According to PBE+D3(BJ), a 2D sheet of ordered W0.5Mo0.5S2 (C2/m) (1-layer) has an IP of 5.80 eV.
At the r²SCAN+rVV10 level, the CuBiOTe(100) surface (P4/nmm) (4.0 Å thick layer) shows an IP of 3.74 eV.
At the DFT-PBEsol level, the (001) surface of rock-salt CsCl (Fm-3m) (6.9 Å film) shows an IP of 5.80 eV. When CsCl (Pm-3m) is measured, the ionisation energy is 7.71 eV (photoelectric threshold).
According to DFT-r2SCAN, the ordered InP0.4As0.2Sb0.4(11-20) surface (R3m) (8.7 Å thick layer) has an IP of 5.07 eV.
At the HSE06@PBE level, the (0001) surface of InGaO3 (R-3) (19.1 Å film) shows an IP of 7.43 eV.
At the DFT-r2SCAN level, the MoSi3C4(11-20) surface (P3m1) (4.6 Å thick layer) shows an IP of 5.18 eV.
At the r²SCAN+D3(BJ) level, a sheet of α-SnO (P4/nmm) (3 layers) shows an IP of 4.42 eV. Experiment gives SnO (P4/nmm) an ionisation energy of 4.65 eV (film, p-type, measured in air, photoelectron spectroscopy in air).
According to DFT-PBE, the ordered Ge0.5Si0.5O2(100) surface (P-421m) (6.5 Å thick layer) has an IP of 8.28 eV.